First-principles data

Crystal, Symmetry, System, Method, Remark, Isotropic hyperfine coupling constant of ¹⁷⁷Hf [MHz], ¹⁷⁷Hf anisotropic hyperfine parameter b (A∥ = a + 2b) [MHz]
monoclinic HfO₂, #14, "W–Ba complex (W_Hf–Ba_Hf), charge +1, spin 1/2, about C1 symmetry, nucleus: Hf with 7 O at 1.97 to 2.62 Å, 2.25 Å from the atom with the most spin", DD-PBE0 on HSE06 geometries, "a lower, rearranged state exists; the isotropic part lacks core polarization", -22.6, 0.51